First-principles data

Compound  Space group  System  Method  Remark  Result
cubic perovskite AlBiO$_{3}$  -  under 5 GPa  DFT-PBE  -  V/N 10.6 A^3/atom
B$_{2}$NP  R3m  -  DFT-PBEsol  -  formation energy per atom -0.35 eV/atom
GaAlO$_{3}$  Pm$\bar{3}$m  -  MACE-MPA-0 (machine-learned potential)  -  V/N 10.2 A^3/atom
MoC$_{2}$  P6$_{2}$22  -  DFT (LDA)  -  N(E) within ~0.2 eV of E$_{F}$ 0.359 states/eV per atom
AlWCN  P3m1  -  PET-OMAD-S (machine-learned potential)  -  Hill shear modulus 51.48 GPa; isotropic Young's modulus in the Voigt–Reuss–Hill (VRH) scheme 143.1 GPa; C$_{11}$ 311.4 GPa; C$_{12}$ 176.5 GPa; C$_{13}$ 144.8 GPa; C$_{33}$ 403.6 GPa
ZrNbN$_{2}$  P3m1  +2.25% shear deformation between [11$\bar{2}$0] and [1$\bar{1}$00]  DFT (LDA)  -  N(E) within ~0.4 eV of E$_{F}$ 0.407 states/eV per atom
PtPdNi2Si4  Pm  -  DFT (LDA)  -  V/N 13.1 A^3/atom
GeTi$_{3}$O$_{8}$  Pmmm  -  DFT-PBEsol  -  V/N 10.1 A^3/atom
Pd$_{2}$Si  Fm$\bar{3}$m  -  DFT (LDA)  -  N(E) within ~0.2 eV of E$_{F}$ 0.578 states/eV per atom; mean Fermi velocity ⟨v$_{F}$⟩ 5.491 10⁵ m/s
EuBi$_{2}$Nb$_{2}$O$_{9}$  Cmc2$_{1}$  -  PBE+U  -  V/N 14.5 A^3/atom
MoFeSn  P63/mmc  -  SCAN  -  magnetic moment per atom 0.00 Bohr magnetons per atom
HfTe$_{2}$  -  atomically thin sheet, +2% in-plane biaxial strain  DFT-PBE  -  strain-induced change in total energy 6.244 meV atom⁻¹; average in-plane stress (tensile positive) 1.086 N/m
ordered Ge$_{1.5}$Sn$_{1.5}$N$_{4}$  R3  -  PET-OMAD-S (machine-learned potential)  without LO-TO splitting  ω$_{max}$(Γ) 789 cm⁻¹
ordered In$_{0.375}$Ga$_{0.625}$N  P3m1  -  PET-MAD-S 1.6 (machine-learned potential)  -  V/N 12.9 A^3/atom
MgZnO2  P-4m2  +5.4% shear strain between [110] and [001]  DFT-PBEsol  -  lowest ω$_{opt}$(Γ) (< 0 if imaginary) 111.3 cm⁻¹
HfTiVTe$_{6}$  P3m1  cell parameters taken from HfZrVTe$_{6}$  PBE+D3(BJ)  -  magnetic moment per atom 0.14 Bohr magnetons per atom
Sr$_{2}$ZrPbO$_{6}$  P4/mmm  -  DFT (LDA)  without LO-TO splitting  ω$_{max}$(Γ) 806 cm⁻¹
HfWN$_{2}$  P$\bar{6}$  (0001) biaxial strain, ε$_{∥}$ = +2.4%, ε$_{⊥}$ = 0  SevenNet-l3i5 (machine-learned potential)  -  strain-induced change in total energy 21.99 meV atom⁻¹; direction-averaged in-plane stress σ$_{ip}$ (positive for tension) 11.72 GPa
KYScTaO$_{6}$  P4mm  -  DFT (LDA)  doubtful  direction-averaged hole mass m$_{h}$ (harmonic mean) 1.775 m_e
MnSnN$_{2}$  C2/m  (010) biaxial strain, ε$_{∥}$ = +2.4%, ε$_{⊥}$ = 0  DFT-PBE  -  mean nearest-neighbour distance 2.295 Å; minimum distance from N to its nearest neighbors 2.272 Å; largest N–ligand distance in the first coordination shell 2.366 Å
B2 LiAg  -  -  DFT-PBEsol  -  N(E) within ~0.2 eV of E$_{F}$ 0.293 states/eV per atom; Hill shear modulus 14.93 GPa; isotropic Young's modulus in the Voigt–Reuss–Hill (VRH) scheme 40.73 GPa; C$_{11}$ 54.28 GPa; C$_{12}$ 47.68 GPa; C$_{44}$ 35.50 GPa
Lu$_{2}$TaNbO$_{8}$  P2  -  MACE-MPA-0+D3(BJ) (machine-learned potential)  without LO-TO splitting  ω$_{max}$(Γ) 785 cm⁻¹
ordered In$_{0.5}$Ga$_{0.5}$Se  I222  -  rSCAN  doubtful: it includes the strain energy of another functional's geometry  formation energy per atom -0.51 eV/atom
TiTa$_{2}$Nb$_{2}$Ru$_{5}$  P4/mmm  (001) biaxial strain, ε$_{∥}$ = +3%, ε$_{⊥}$ = 0  DFT (r2SCAN)  -  N(E) within ~0.2 eV of E$_{F}$ 0.930 states/eV per atom; strain-induced change in total energy 44.38 meV atom⁻¹; direction-averaged in-plane stress σ$_{ip}$ (positive for tension) 14.58 GPa